We ran harmonic transition-state theory on RPBE//rev-vdW-DF2 on CH3CH(CH3)OH* → CH3CH(CH2)OH* + H* on Ru(0001) already carrying 4.9 × 10¹⁴ C2H5/cm² (periodic surface cell of 1.02 square nanometres) (remark: the layer has a lower arrangement that the search missed; the search may have missed a lower arrangement of the layer; may be too fast, as any rise to the separated fragments isn't counted; the reactant is unbound in this method, so this means little) and found that its log10(k_f/s⁻¹) at 200 °C is 0.8, its log10(k_f/s⁻¹) at 300 °C is 2.8 and its log10(k_f/s⁻¹) at 400 °C is 4.2.
We ran harmonic transition-state theory on rev-vdW-DF2 on the step (CH3)2NNH2* → CH3N(CH2)NH2* + H* on hfac-precovered Ir(111) (1.9 hfac/nm²) (1.61 nm² cell, hfac: hexafluoroacetylacetonate) (remark: this method missed its lab check on clean surfaces' barriers; may be too fast, as any rise to the separated fragments isn't counted) and found that its log10(k_f/s⁻¹) at 200 °C is 5.5, its log10(k_f/s⁻¹) at 300 °C is 6.8 and its log10(k_f/s⁻¹) at 400 °C is 7.7.
We ran harmonic transition-state theory on rev-vdW-DF2 on the dissociation of adsorbed Al(CH3)F2 into adsorbed Al(CH3)F and F on Rh(100) (remark: this method missed its lab check on barriers) and found that its log10(k_f/s⁻¹) at 200 °C is 4.0, its log10(k_f/s⁻¹) at 300 °C is 5.6, its log10(k_f/s⁻¹) at 400 °C is 6.7, its log10 k_b (s⁻¹ per site, unit coverages) at 300 °C is 9.7 and its log₁₀ of the surface reaction probability per collision from the gas phase at 300 °C is -0.6.
When the reaction Al(N(CH3)2)2* + ZrI4* → Al(N(CH3)2)2I* + ZrI3* on Al-terminated D023-ZrAl3(110) is calculated with harmonic transition-state theory on RPBE//rev-vdW-DF2, the log10 k_fwd (s⁻¹ per site, unit coverages) at 200 °C is 6.0, the log10 k_fwd (s⁻¹ per site, unit coverages) at 300 °C is 7.1, the log10 k_fwd (s⁻¹ per site, unit coverages) at 400 °C is 7.9 and the log10 k_b (s⁻¹ per site, unit coverages) at 300 °C is 9.2.